RPBE//rev-vdW-DF2 run on reaction Ru(C2H5)Cp(CO)2* → Ru(C2H5)Cp(CO)* + CO* on Ru(0001) precovered with 7.5 H per nm², surface cell area 1.59 nm² (remark: the top lies below the separated reactants or products) finished: activation barrier from the adsorbed reactant = -0.02 eV, energy of the transition state relative to the gas-phase reactant = -0.06 eV, energy of the transition state less that on the clean surface, both relative to the gas = 0.23 eV